First-principles data

Q: What does DFT (PBE) give for the (10$\bar{1}$0) face of MgAl in R$\bar{3}$m, No. 166 (3.5 Å film)?
A: The surface energy is 0.82 J/m^2.